Q: What does HSE06 on r²SCAN+rVV10 geometries give for antipolar orthorhombic (Pbca) Hf0.5Zr0.5O2 co-doped with 9.38 cat.% Ga and 9.38 cat.% P (stress-free, one quasi-random Hf13Zr13Ga3P3O64 cell) (remark: not checked against measurements)?
A: The calculated bandgap energy (counting any defect levels) is 4.99 eV.

Task: estimate the HSE06 on r²SCAN+rVV10 geometries result for tetragonal P42/nmc ZrO2 with Ca and Nb substituting 3.12% and 6.25% of the cations, respectively (stress-free, one quasi-random Zr29Nb2CaO64 cell) (remark: not checked against measurements).
Answer: calculated bandgap energy (counting any defect levels) 4.99 eV

Task: estimate the r²SCAN+rVV10 result for α-In2Se3-type monolayer Ga2SSe2 (S-Ga-Se-Ga-Se, bottom to top) (relaxed from a polar start, fourfold metal below and sixfold above) (remark: not checked against measurements).
Answer: calculated bandgap energy 1.12 eV

Task: estimate the r²SCAN+rVV10 result for zb-ZnO:In with In on 12.5% of cation sites and compensating cation vacancies on 6.25% (stress-free, one quasi-random Zn39In6O48 cell) (remark: the same calculation in HSE06 missed its lab check).
Answer: calculated bandgap energy (counting any defect levels) 0.80 eV

Q: What does HSE06 on r²SCAN+rVV10 geometries give for Mg-Zr co-doped wurtzite AlN with 16.7% Mg and 16.7% Zr on the cation sites ((0001) film at -2% biaxial strain, one quasi-random Al32Mg8Zr8N48 cell, uniform polarization reversal through the layered hexagonal structure)?
A: The calculated bandgap energy (at the transition state) is 1.78 eV.

Task: estimate the HSE06 on r²SCAN+rVV10 geometries result for polar o-Hf0.5Zr0.5O2 with 6.25% of the cations replaced by Mg and 3.12% of the O sites left vacant as compensation ((111) film at -2% biaxial strain, one quasi-random Hf15Zr15Mg2O62 cell) (remark: not checked against measurements).
Answer: calculated bandgap energy (counting any defect levels) 5.41 eV

Task: estimate the HSE06 on r²SCAN+rVV10 geometries result for Si/Sn co-doped orthorhombic Pbcn HfO2 with 6.25% Si and 6.25% Sn on the cation sites (stress-free, one quasi-random Hf28Si2Sn2O64 cell) (remark: not checked against measurements).
Answer: calculated bandgap energy (counting any defect levels) 5.87 eV

Q: What does PBEsol with spin-orbit coupling give for a monolayer of AlInS3 adopting the α-In2Se3 structure, layer sequence S–In–S–Al–S from top to bottom (the polar form is the one with its fourfold metal below, in the reversed form with its fourfold metal above, on the polar form's lattice) (remark: not checked against measurements)?
A: The calculated bandgap energy is 1.64 eV.

Task: estimate the HSE06 on r²SCAN+rVV10 geometries result for a bilayer of BiTeI (Te-Bi-I from the bottom) in AbC BcA stacking (sites lettered from the bottom, anions in capitals) (remark: not checked against measurements).
Answer: calculated bandgap energy 1.67 eV

Task: estimate the HSE06 on r²SCAN+rVV10 geometries result for Ce-substituted Pca2₁ Hf0.5Zr0.5O2, 12.5% of cation sites ((111) film at +2% biaxial strain, one quasi-random Hf14Zr14Ce4O64 cell, uniform polarization reversal through the tetragonal structure).
Answer: calculated bandgap energy (at the transition state) 3.97 eV

Q: What does HSE06 on r²SCAN+rVV10 geometries give for perovskite SrZrO3 with 1 Zn for Zr and 1 O vacancy in 8 formula units (lowest arrangement found, stress-free, space group P1) (remark: not checked against measurements)?
A: The calculated bandgap energy is 3.84 eV.

Q: What does HSE06 on r²SCAN+rVV10 geometries give for vacancy-compensated Pr-doped ZrO2 (monoclinic, P21/c) with 18.8% Pr on cation sites and 4.69% vacancies on O sites (stress-free, one quasi-random Zr26Pr6O61 cell) (remark: not checked against measurements; 4f levels left out)?
A: The calculated bandgap energy (counting any defect levels) is 5.32 eV.

Q: What does HSE06 on r²SCAN+rVV10 geometries give for Sr-Zr co-doped wurtzite AlN with 25% Sr and 25% Zr on the cation sites (stress-free, one quasi-random Al24Sr12Zr12N48 cell, uniform polarization reversal through the layered hexagonal structure)?
A: The calculated bandgap energy (at the transition state) is 1.88 eV.

Task: estimate the DFT (LDA) result for a bilayer of SnSSe (S-Sn-Se from the bottom) on SnSe2 in AbC AcB stacking (sites lettered from the bottom, anions in capitals, strained to a common lattice) (remark: not checked against measurements).
Answer: calculated bandgap energy 0.42 eV

Q: What does DD-PBE0 on r²SCAN+rVV10 geometries give for perovskite BaTiO3 with 4 Ba replaced by Sr and 4 Ti by Zr in a supercell of 8 formula units (one quasi-random cell, stress-free, space group P1) (remark: not checked against measurements)?
A: The calculated bandgap energy is 4.38 eV.

Task: estimate the DFT-PBEsol result for polar orthorhombic (Pca21) HfO2 with Al on 3.12% of the cation sites and H on 1.56% of the anion sites (stress-free, one quasi-random Hf31AlO63H cell) (remark: not checked against measurements).
Answer: calculated bandgap energy (counting any defect levels) 4.17 eV

Q: What does HSE06 on r²SCAN+rVV10 geometries give for Pca2₁ Hf0.5Zr0.5O2 ((101) film at -2% biaxial strain, one quasi-random Hf16Zr16O64 cell, uniform polarization reversal with oxygen crossing the cation planes, through Pbcm)?
A: The calculated bandgap energy (at the transition state) is 5.72 eV.

Task: estimate the HSE06 on r²SCAN+rVV10 geometries result for a 2-QL Al2Te3 film (α-In2Se3 prototype) with AbBcA–BaCcB stacking and an octahedral–octahedral interface (sites lettered from the bottom, anions in capitals) (remark: not checked against measurements).
Answer: calculated bandgap energy 1.35 eV

Q: What does HSE06 on r²SCAN+rVV10 geometries give for polar o-phase HfO2 (Pca21, No. 29) with S at an anion-site fraction of 1.56% (stress-free, Hf32O63S cell, uniform polarization reversal with oxygen crossing the cation planes, through Pbcm)?
A: The calculated bandgap energy (at the transition state) is 5.05 eV.

Q: What does HSE06 on r²SCAN+rVV10 geometries give for perovskite CaTiO3 with 6 Ca replaced by Sr and 6 Ti by Zr in a supercell of 8 formula units (one quasi-random cell, stress-free, space group P1) (remark: not checked against measurements)?
A: The calculated bandgap energy is 4.69 eV.

Task: estimate the DFT-HSE06 result for monoclinic (P21/c) Hf0.5Zr0.5O2 with Sr on 3.12% of the cation sites, compensating vacancies on 1.56% of the O sites and uncompensated vacancies on 1.56% of the O sites (stress-free, one quasi-random Zr16Hf15SrO62 cell) (remark: not checked against measurements).
Answer: calculated bandgap energy (counting any defect levels) 1.98 eV

Task: estimate the HSE06 on r²SCAN+rVV10 geometries result for rock salt GaN with Zn on 37.5% of the cation sites and Mo on 12.5% of the cation sites (stress-free, one quasi-random Ga24Zn18Mo6N48 cell) (remark: this method missed its lab check).
Answer: calculated bandgap energy (counting any defect levels) 1.69 eV

Task: estimate the HSE06 on r²SCAN+rVV10 geometries result for Ca-Zr co-doped wurtzite GaN with 8.33% Ca and 8.33% Zr on the cation sites ((0001) film at +2% biaxial strain, one quasi-random Ga40Ca4Zr4N48 cell, lowest unconstrained path found for polarization reversal in 48 formula units).
Answer: calculated bandgap energy (at the transition state) 2.66 eV

Task: estimate the HSE06 on r²SCAN+rVV10 geometries result for polar o-ZrO2 with 6.25% of the cations replaced by In and 1.56% of the O sites left vacant as compensation ((001) film at 0% biaxial strain, one quasi-random Zr30In2O63 cell, lowest unconstrained path found for polarization reversal in 32 formula units).
Answer: calculated bandgap energy (at the transition state) 5.01 eV

Q: What does HSE06 on r²SCAN+rVV10 geometries give for wurtzite BeO with Zn on 4.17% of the cation sites (stress-free, one quasi-random Be46Zn2O48 cell, uniform polarization reversal through the layered hexagonal structure)?
A: The calculated bandgap energy (at the transition state) is 7.40 eV.

Task: estimate the HSE06 on r²SCAN+rVV10 geometries result for P21/c Hf0.75Zr0.25O2 with 3.12% of the cations replaced by Ge (stress-free, one quasi-random Hf23Zr8GeO64 cell) (remark: not checked against measurements).
Answer: calculated bandgap energy (counting any defect levels) 5.33 eV

Task: estimate the HSE06 on r²SCAN+rVV10 geometries result for a bilayer of α-In2Se3-type In2S3 (fourfold side up) on α-In2Se3-type In2S3 (fourfold side down) in AbBcA BaCcB stacking (at +2% biaxial strain, sites lettered from the bottom, anions in capitals) (remark: not checked against measurements).
Answer: calculated bandgap energy 1.66 eV

Task: estimate the DD-PBE0 on r²SCAN+rVV10 geometries result for perovskite BaTiO3 with 6 Ca for Ba and 6 Zr for Ti in 8 formula units (one quasi-random cell, stress-free, space group Cc) (remark: not checked against measurements).
Answer: calculated bandgap energy 5.11 eV

Task: estimate the r²SCAN+rVV10 result for non-polar orthorhombic (Pbcn) ZrO2 with Ba on 6.25% of the cation sites and Ta on 12.5% of the cation sites (stress-free, one quasi-random Zr26Ta4Ba2O64 cell) (remark: not checked against measurements).
Answer: calculated bandgap energy (counting any defect levels) 4.14 eV

Q: What does DFT-PBEsol give for Ca-substituted wurtzite ZnS (41.7% cation-site substitution) (stress-free, one quasi-random Zn28Ca20S48 cell) (remark: the same calculation in HSE06 missed its lab check)?
A: The calculated bandgap energy (counting any defect levels) is 2.16 eV.

Task: estimate the HSE06 on r²SCAN+rVV10 geometries result for In2SeTe2 monolayer, α-In2Se3 structure, tellurium-indium-selenium-indium-tellurium from the bottom (relaxed from a polar start, fourfold metal below and sixfold above) (remark: not checked against measurements).
Answer: calculated bandgap energy 1.51 eV

Q: What does HSE06 on r²SCAN+rVV10 geometries give for layered hexagonal (held flat) AlN with Ti on 8.33% of the cation sites and C on 8.33% of the anion sites (stress-free, one quasi-random Al44Ti4C4N44 cell) (remark: this method missed its lab check)?
A: The calculated bandgap energy (counting any defect levels) is 2.74 eV.